hybrid DFT (HSE06) run on tetragonal Cu2MgSnTe4 (I-42m) finished: computed least direct gap = 0.93 eV, computed band gap with spin-orbit coupling = 0.71 eV
Boltzmann equation in r²SCAN+rVV10, with S's mass set to 79 run on orthorhombic Cd4Se3S (Pmn21), temperature: 300, mass of: S, mass: 79.0 finished: share of the lattice thermal conductivity that is tunnelling between modes at 300 K by the Boltzmann equation in r2SCAN, with one element's mass changed = 4.00 %, share of the heat-carrying phonons' scattering that is by four-phonon collisions at 300 K by the Boltzmann equation in r2SCAN, with one element's mass changed = 38.0 %, free path beyond which half of the heat is carried at 300 K by the Boltzmann equation in r2SCAN, with one element's mass changed = 104.1 nm, lattice thermal conductivity along a at 300 K by the Boltzmann equation in r2SCAN, with one element's mass changed = 4.46 W/(m K), lattice thermal conductivity along b at 300 K by the Boltzmann equation in r2SCAN, with one element's mass changed = 4.74 W/(m K), lattice thermal conductivity along c at 300 K by the Boltzmann equation in r2SCAN, with one element's mass changed = 4.98 W/(m K)
HSEsol run on BaFeF4 (Cmc21) finished: formation energy = -3.32 eV/atom
r²SCAN+rVV10 run on tetragonal Ru2Al3 (I4/mmm) finished: volume = 13.4 Å³/atom